PBE run on Hf3ZrO8 (Pmm2), Ta_Hf center (site 2 of 2), 1 of 6 replaced finished: lattice constant a = 3.595 Å, lattice constant b = 7.205 Å, lattice constant c = 5.229 Å, mean distance from the doped site to its 4 nearest neighbours = 2.008 Å, change in volume per atom = -0.145 %
LDA run on MnSb, (10-10) film, about 10 Å thick, with Bi for the outermost Sb finished: calculated band gap = 0.00 eV
LDA run on Janus SnSSe (P3m1), sheet, 2 layers (remark: doubtful) finished: ionization energy = 6.05 eV
RPBE run on HfTiSi2 (010) (Pmc2_1), 5.1 Å thin film (remark: doubtful: it includes the strain energy of another functional's geometry) finished: surface energy = 2.22 J/m2
GFN1-xTB (tight binding) run on germanium carbide (Cm) finished: calculated widest gap near the Fermi level = 3.018 eV, calculated gap between filled and empty levels = 3.018 eV
PBE run on HfNbC2 (R-3m) finished: density of states within about 0.2 eV of the Fermi level = 0.327 states/eV per atom, mean Fermi velocity = 6.261 10⁵ m/s
PBE run on Ta3CN2 (P-6m2), V substituting for Ta (next to 6 N), 1 in 12 finished: substitution energy = 0.34 eV
r²SCAN+D3(BJ) run on Al3GaP2As2 (Fmm2) (remark: doubtful: it includes the strain energy of another functional's geometry) finished: energy of formation = -0.61 eV/atom
PBE run on CaF2-type nickel disilicide (111), 9.4 Å thin film finished: work function = 4.52 eV; vs experiment: NiSi2 (Fm-3m): work function = 5.03 eV
r²SCAN+rVV10 run on beta-CdH2O2 finished: lattice constant a = 3.511 Å, lattice constant c = 4.551 Å; vs experiment: a = 3.475, c = 4.67 Å
PBEsol run on CdHgSSe (11-20) (P3m1), 4.2 Å thin film finished: calculated smallest direct gap = 1.812 eV
PBEsol run on ε-cobalt monosilicide (001), 8.8 Å thin film finished: surface energy = 2.26 J/m2
rev-vdW-DF2 run on PbSnO2 (P4mm), sheet, 4 layers (remark: doubtful) finished: work function = 2.25 eV
PBE0@PBE run on AgSbBr4 (P2/m), two-dimensional (2D) nanosheet, thickness 1 layer finished: ionization energy = 7.43 eV
PBE run on WAl12 (Im-3) finished: lattice constant a = 7.593 Å; vs experiment: a = 7.58 Å (WAl12 type)
SevenNet-0 (machine-learned potential) run on Hg2Zn3SeTe4 (Imm2) finished: shear modulus (Hill average) = 12.29 GPa, Young's modulus (Hill average) = 33.48 GPa
PBE run on Li3Bi (P63/mmc) finished: volume = 21.3 Å³/atom
PET-OMAD-S+D3(BJ) (machine-learned potential) run on Zn2SSe (C2) finished: volume = 20.1 Å³/atom
optB88-vdW run on rock-salt yttrium monoantimonide (110) (Fm-3m), 10.8 Å thin film finished: density of states within about 0.2 eV of the Fermi level = 0.345 states/eV per atom
EAM (force field) run on Ta2Mo3 (Fmmm) finished: bulk modulus = 233 GPa
PBEsol run on CaCuPt4 (Cmmm) finished: density of states within about 0.4 eV of the Fermi level = 0.738 states/eV per atom, energy of mixing from CaCu5 and CaPt5 in the P6/mmm structure = -33.09 meV/atom
HSE03 run on Ta2Nb4AsP5 (Cm) finished: calculated gap between filled and empty levels = 0.081 eV
PBE+D3(BJ) run on GeSSe (P2/m), sheet, 3 layers finished: work function = 5.67 eV
SevenNet-0 (machine-learned potential) run on Te4TiGeO12 (P-1) finished: bulk modulus = 22 GPa
MS2 run on Fe2CoPd (Pmma) finished: density of states within about 0.4 eV of the Fermi level = 0.561 states/eV per atom, spin polarisation near the Fermi level = -54.30 %, largest spin moment on one atom = 3.002 μB
PBE run on CoNiGe2 (Pmn2_1), Ni_Co^{0} center, relative to the pure elements, supercell of 32 atoms finished: defect formation energy = -0.24 eV
HSE06 run on ZrSSe (P-3m1), two-dimensional (2D) nanosheet, layer count 4 finished: calculated band gap = 1.18 eV; vs experiment: ZrSSe (P-3m1): band gap = 1.46 eV (single crystal, n-type, approximate)
PET-OMat-S (machine-learned potential) run on PbSnSe2Te (R3m), two-dimensional (2D) nanosheet, thickness 1 layer (remark: doubtful: it includes the strain energy of another functional's geometry) finished: energy of formation = -0.28 eV/atom
PBEsol run on cubic CsO4Cl (F-43m), (001) surface, 8.1 Å film finished: ionization energy = 7.01 eV
PET-MAD-S 1.6 (machine-learned potential) run on WAs2 (C2/m) finished: volume = 17.1 Å³/atom
Stillinger-Weber (force field) run on Cd2Hg2ZnTe5 (R3m) finished: elastic constant C44 = 14.64 GPa
r²SCAN+D4 run on AlB3P2Sb2 (Cmm2), neutral P vacancy, 32-atom cell, from the pure elements (remark: doubtful: it includes the strain energy of another functional's geometry) finished: defect formation energy = 0.91 eV